Crystal; Space group; Case; Theory; Remark; Result
Si–O bond cleavage by aqueous OH⁻ at Si(OH)2-O in the Si(OH)2O(SiH2O) ring (a cluster model of strained SiO2); -; second alternative to the lowest reaction path found, via an associative mechanism, 3 extra explicit waters, c(etchant) = 1 mol/L; r2SCAN-D4/SMD//B3LYP-D4; this method missed its lab check; Δ‡G at 25 °C (greatest increase from the reactants or any preceding local minimum) 36.9 kJ mol⁻¹
gamma-indium monoselenide; R3m, #160; Cr in an interstitial position; r2SCAN+rVV10; a lower state may be missing; "unpaired electron count at charge +2 4; unpaired electron count at charge +1 5; μ_Cr in the PAW sphere at defect charge state q = +2 3.46 Bohr magnetons; μ_Cr in the PAW sphere at defect charge state q = +1 3.77 Bohr magnetons"
non-crystalline In–Ga–Zn oxide with [In]:[Ga]:[Zn] = 5:1:6; -; "O atom (bonded to 3 In; 3.11 Å from the defect) at an O vacancy holding two H (charge +2; as one H on metal and a hydroxyl; the missing O was bonded to 2 In and 1 Ga; nearest metals Ga at 1.8 Å, In at 2.3 Å, In at 2.4 Å, Zn at 3.4 Å and Zn at 3.7 Å)"; r²SCAN; "such values missed their lab check; a learned potential made the glass"; "¹⁷O quadrupolar coupling constant C_Q 5.38 MHz; quadrupolar asymmetry parameter η_Q 0.24"
bare wz-ZnO(10-10) slab; -; "etch step (*Cl)2(*O)2(*OH)Zn → the surface without it + ZnCl2(g) (ZnCl2 leaving; once the site has reacted with 2 HCl), lateral cell size: 1.34 nm²"; r2SCAN+rVV10; -; "pre-reaction highest occupied energy level of the slab with respect to vacuum -6.29 eV; vacuum-referenced lowest unoccupied eigenvalue of the slab prior to the step -5.02 eV; slab HOMO energy vs. vacuum after reaction, with any gas-phase product removed -5.61 eV; lowest unoccupied eigenvalue of the reacted slab, referenced to the vacuum level, with no gas-phase products present -4.39 eV"